First-principles data

crystal, space group, system, observed, theory, remark, result
BaSr3Ag4In4, Pm, -, -, PET-OMat-S (machine-learned potential), -, bulk modulus K 36 GPa
monoclinic Li2PbGeS3Se, #8, (010) plane strained biaxially by +1%, -, LAK, -, "computed direct gap E_g,dir 2.876 eV"
MoCo6Ga, P4/mmm, -, -, hybrid DFT (HSE06), -, DOS within ~0.4 eV of E_F 0.349 states/eV per atom; Γ-point frequency of the computational cell's topmost phonon branch 309.0 cm-1
trigonal Sb4Se4BrCl3, #156, -, -, DFT (r2SCAN), -, hole effective mass (harmonic mean over directions) 1.028 m0
Ba2ZrGeO6, P4/mmm, -, -, GW (G₀W₀@PBEsol), -, computed energy gap 3.54 eV
orthorhombic Sc3Hf2AlRh6, #71, -, -, hybrid DFT (HSE06), -, volume per atom 16.2 A^3/atom
2H-SiC, P63mc, +2.25% shear strain between [11-20] and [1-100], "unstrained SiC (3C, F-43m): smallest direct gap = 6.0 eV (298 K)", GFN1-xTB (tight binding), -, "computed direct gap E_g,dir 4.157 eV"
tetragonal ordered Mg0.4Cd0.6Se, #119, (001) plane strained biaxially by -0.5%, -, TASK, -, computed energy gap 2.85 eV
tetragonal barium dioxide, -, "+1.5% strain along the [110] axis, no transverse cell relaxation", -, DFT (r2SCAN), -, elastic strain energy 1.367 meV atom⁻¹; uniaxial stress σ (positive in tension) 2.151 GPa
orthorhombic V5W3, #65, -, -, rSCAN, -, DOS within ~0.2 eV of E_F 1.095 states/eV per atom
orthorhombic RbLi5H4At2, #21, -, -, DFT (r2SCAN), -, effective mass of electrons 0.82 m0
tetragonal magnesium monosulfide, #136, (110) plane strained biaxially by -2%, -, PBEsol+D3, -, computed energy gap 3.26 eV
Au2RuBr6, R-3, on the lattice of Ag2RuBr6, -, rVV10, -, DOS within ~0.2 eV of E_F 1.058 states/eV per atom; degree of spin polarisation around E_F -13.61 %; maximum site-projected spin moment 0.553 Bohr magnetons
trigonal Sn3C, #164, -, -, PET-OMAD-S (machine-learned potential), -, volume per atom 22.9 A^3/atom
K2SrCd2S4, C2/m, -, -, DFT (r2SCAN), -, average distance between K and its 14 nearest neighbours 3.713 Å
orthorhombic Ag3Zn5, #65, -, -, DFT (LDA), -, DOS within ~0.2 eV of E_F 0.261 states/eV per atom
cubic ordered Mg0.75Zn0.25O, #221, (001) plane strained biaxially by +1%, -, N12-SX, -, "computed direct gap E_g,dir 5.403 eV"
tetragonal ZrRh2Ag, #123, -, -, DFT-PBEsol, -, elastic stiffness constant C13 166.9 GPa; elastic stiffness constant C33 282.9 GPa; elastic stiffness constant C44 116.6 GPa; Hill-averaged Poisson ratio 0.305; longitudinal sound velocity v_l (polycrystalline) 5.440 km/s; v_t (polycrystal) 2.880 km/s
monoclinic La2Al2SeS3, #6, -, -, DFT-PBEsol, -, hole effective mass (harmonic mean over directions) 0.716 m0; shear modulus (VRH average) 44.75 GPa; Hill Young's modulus E_H 110.1 GPa; Γ-point frequency of the computational cell's topmost phonon branch 373.6 cm-1; Hill-averaged Poisson ratio 0.230; longitudinal sound velocity v_l (polycrystalline) 5.083 km/s
orthorhombic CsNaAu2F8, #44, -, -, DFT-PBEsol, -, lowest ω_opt(Γ) (< 0 if imaginary) -70.55 cm-1; direction-averaged optical dielectric constant 2.545; orientationally averaged refractive index in the long-wavelength limit 1.595
trigonal Sn2GeS2Se4, #156, -, -, HSE06+D3(BJ), -, volume per atom 22.6 A^3/atom
α-SnS, Pnma, +3% biaxial strain in the (001) plane, -, DFT (r2SCAN), -, lowest ω_opt(Γ) (< 0 if imaginary) 33.18 cm-1
Zn2Sn2BiP2As, C2, -, -, DFT (r2SCAN), -, bulk modulus K 59 GPa
WVS2Se2, P-6m2, -, -, HSE06+D3(BJ), -, bulk modulus K 68 GPa
rhombohedral ZnPbPAs, #160, -, -, rSCAN, -, DOS within ~0.2 eV of E_F 0.061 states/eV per atom
orthorhombic Ca2CdO3, #71, -, -, hybrid DFT (HSE06), -, computed energy gap 3.58 eV
monoclinic Ba3CaAg4Sn4, #5, -, -, rev-vdW-DF2, doubtful: it includes the strain energy of another functional's geometry, enthalpy of mixing ΔH_mix from the Imm2 end members BaAgSn and CaAgSn 12.07 meV atom⁻¹
In4PN3, Cm, -, -, DFT (r2SCAN), -, lowest ω_opt(Γ) (< 0 if imaginary) 59.43 cm-1
monoclinic K3RbCu2Sb2, #6, -, -, DFT (r2SCAN), -, bulk modulus K 19 GPa
Ca2La4Sn2AsN, I4/mmm, -, -, DFT (r2SCAN), without LO-TO splitting, top zone-centre optical mode 362 cm-1
orthorhombic HfNb3CN2, #44, -, -, MACE-MPA-0 (machine-learned potential), -, lowest ω_opt(Γ) (< 0 if imaginary) 107.2 cm-1
monoclinic NaLiZn2I6, #8, -, -, DFT-PBEsol, without LO-TO splitting, top zone-centre optical mode 223 cm-1